Within PET-OMat-S (machine-learned potential), AlBNP (No. 156) (+2% biaxial (0001) strain at constant perpendicular cell length) (remark: without LO-TO splitting) is found to have an ω_max(Γ) of 822 cm⁻¹.